First-principles data

Task: estimate the r2SCAN+rVV10 result for K2SbF5 (Cmcm, No. 63).
Answer: Sb-s weight at the VB edge 30 %